When ordered Ge0.3Si0.7 [R3m, No. 160] is calculated with GGA-PBEsol (remark: doubtful: the gap is so narrow that the bands may be inverted), the average electron effective mass is 0.28 m0.
We ran GGA-PBE on manganese dioxide (MnO2) [P4_2nm, No. 102] (+1% [110] uniaxial strain) and found that its average electron effective mass is 1.37 m0.
We ran GGA-PBE on CdZnSn2O6 [R3] and found that its average electron effective mass is 0.14 m0.
When PbSi9 [I-4] (+1.8% shear strain between [110] and [001]) is calculated with GLLB-SC (remark: doubtful), the average electron effective mass is 0.27 m0.